1. LiScPb2O6 [R3, No. 146], neutral Li vacancy, 40-atom supercell: PBEsol net spin magnetic moment per cell 1 μB, highest spin moment of any atom 0.166 μB
2. Li2FeBr4 [Cmmm, No. 65], Cu atom occupying a Fe lattice site, on 1 of 4 sublattice sites: r²SCAN net spin magnetic moment per cell 13 μB, highest spin moment of any atom 3.725 μB
3. ScAlN2 [P2/m, No. 10], neutral Sc vacancy (site 2 of 3), 32-atom supercell: r2SCAN+rVV10 (remark: doubtful: the moment doesn't fit the electron count, so bands are partly filled on this k-mesh) net spin magnetic moment per cell 2.446 μB, highest spin moment of any atom 0.542 μB
4. Ba2La2CoTe2O12 [R-3, No. 148], neutral Te vacancy, 38-atom supercell: r2SCAN+rVV10 (remark: doubtful: the run may have ended in a false, metastable or unconverged electronic or spin state) net spin magnetic moment per cell 8 μB, highest spin moment of any atom 2.860 μB